Calculated properties

We ran DFT (PBE) on CsTa3Se6 in P31m and found that its density is 6.09 g/cm³, its energy above competing phases is 101 meV/atom, its cohesive energy is 4.97 eV/atom and its states at Fermi level is 0.63 per eV per atom.
When Cu4Zn4Sc2S9 in P3m1 is calculated with r2SCAN meta-GGA, the density is 4.25 g/cm³, the energy above competing phases is 32 meV/atom, the cohesive energy is 4.00 eV/atom and the states at Fermi level is 0.07 per eV per atom.
We ran r2SCAN meta-GGA on BaThB2C2 in C2/m and found that its density is 6.31 g/cm³, its cohesive energy is 6.23 eV/atom and its states at Fermi level is 0.349 per eV per atom.
When Pb7BeI16 in Cm is calculated with rev-vdW-DF2, the density is 5.72 g/cm³ and the energy above competing phases is 36 meV/atom.
When PbPtS3 in Pnma is calculated with r2SCAN meta-GGA, the density is 7.72 g/cm³, the energy above competing phases is 39 meV/atom and the cohesive energy is 3.97 eV/atom.
When K2MgCl4 in I4/mmm is calculated with r2SCAN+rVV10, the density is 2.18 g/cm³, the energy above competing phases is 14 meV/atom and the cohesive energy is 3.55 eV/atom.
We ran r2SCAN+rVV10 on YZr2Po3Te3 in P-31m and found that its density is 7.10 g/cm³, its energy above competing phases is 61 meV/atom, its cohesive energy is 4.45 eV/atom and its states at Fermi level is 0.28 per eV per atom.
We ran r2SCAN meta-GGA on wurtzite BeSe in P63mc and found that its density is 4.24 g/cm³, its energy above competing phases is 7 meV/atom and its cohesive energy is 4.09 eV/atom. In the lab, BeSe (F-43m) shows a cohesive energy of 725 kJ/mol (heats of formation). In the lab, BeSe (sphalerite, F-43m) shows a density of 4.315 g/cm³.
We ran r2SCAN meta-GGA on PuPd2Si2 in I4/mmm and found that its density is 9.87 g/cm³, its energy above competing phases is -65 meV/atom, its cohesive energy is 4.99 eV/atom and its states at Fermi level is 0.85 per eV per atom.
We ran r2SCAN meta-GGA on ThTcRuP2 in I-4m2 and found that its density is 9.71 g/cm³, its energy above competing phases is 11 meV/atom, its cohesive energy is 6.11 eV/atom and its states at Fermi level is 0.34 per eV per atom.
When B2 KCl in Pm-3m is calculated with r2SCAN+rVV10, the density is 2.38 g/cm³ and the cohesive energy is 3.38 eV/atom. As measured, KCl (Fm-3m) has a density of 1.988 g/cm³ (single crystal, given as specific gravity) and a cohesive energy of 3.21 eV per atom.
When TlCuWSe4 in I-4 is calculated with r2SCAN+rVV10, the density is 6.90 g/cm³ and the cohesive energy is 4.06 eV/atom.
We ran r2SCAN meta-GGA on NpSb2 in Cmce and found that its density is 9.23 g/cm³, its energy above competing phases is -68 meV/atom, its cohesive energy is 3.89 eV/atom and its states at Fermi level is 0.26 per eV per atom.
We ran r2SCAN meta-GGA on MgSO4 in Pnma and found that its density is 2.95 g/cm³, its energy above competing phases is 5 meV/atom and its cohesive energy is 4.76 eV/atom. Experiment gives MgSO4 (orthorhombic, Cmcm) a density of 2.96 g/cm³. Experiment gives MgSO4 (phase not stated) a cohesive energy of 2708.1 kJ/mol (298 K).
When PrHoAl4 in F-43m is calculated with r2SCAN meta-GGA, the density is 5.50 g/cm³, the energy above competing phases is 17 meV/atom and the states at Fermi level is 0.84 per eV per atom.
When Ti2Nb3Si3 in P63/mcm is calculated with r2SCAN meta-GGA, the density is 6.10 g/cm³, the energy above competing phases is 88 meV/atom, the cohesive energy is 6.05 eV/atom and the states at Fermi level is 0.97 per eV per atom.
When LaNiCu4 in P-6m2 is calculated with r2SCAN meta-GGA, the density is 8.29 g/cm³, the energy above competing phases is -3 meV/atom, the cohesive energy is 4.20 eV/atom and the states at Fermi level is 0.47 per eV per atom.
We ran r2SCAN meta-GGA on Sc3PbC in Pm-3m and found that its density is 6.26 g/cm³, its cohesive energy is 5.32 eV/atom and its states at Fermi level is 0.51 per eV per atom.
When PbNbS2 in P-3m1 is calculated with r2SCAN meta-GGA, the density is 6.78 g/cm³, the energy above competing phases is 91 meV/atom, the cohesive energy is 4.75 eV/atom and the states at Fermi level is 0.39 per eV per atom.
We ran r2SCAN+rVV10 on PdHf2S6 in P-3m1 and found that its density is 5.73 g/cm³, its energy above competing phases is 48 meV/atom and its cohesive energy is 5.31 eV/atom.
We ran r2SCAN meta-GGA on BaBr2·2H2O in P4/nmm and found that its density is 3.57 g/cm³, its energy above competing phases is 43 meV/atom and its cohesive energy is 3.72 eV/atom. As measured, BaBr2(H2O)2 (C2/c) has a density of 3.7 g/cm³ (298 K).
When Cs2Rb3Sc5O10 in C2/m is calculated with r2SCAN+rVV10, the density is 4.99 g/cm³, the energy above competing phases is 35 meV/atom and the cohesive energy is 5.64 eV/atom.
When BaSrTi2O6 in R3m is calculated with r2SCAN meta-GGA, the density is 5.54 g/cm³, the energy above competing phases is 9 meV/atom and the cohesive energy is 6.45 eV/atom.
We ran r2SCAN+rVV10 on HfPdGe in Pnma and found that its density is 11.93 g/cm³, its energy above competing phases is -129 meV/atom, its cohesive energy is 5.95 eV/atom and its states at Fermi level is 0.05 per eV per atom.